First-principles data

crystal, system, functional, distance between the tin solute and its closest tungsten neighbor [Å], Bader charge of solute Sn [e], V_Vor(Sn solute) [Å³]
Sn segregant at the Σ3 (111)[1-10] STGB in bcc W, "most stable site, one solute atom per 0.70 nm²", DFT-r2SCAN, 2.92, 0.01, 19.8